## H2 as a molecular interstitial in an amorphous InGaZnO4 matrix, mean over sites beside voids
HISS results
remark: a learned potential made the glass; not checked against measurements
E_mig of the lowest-barrier single jump of H2 at q = 0: 0.81 eV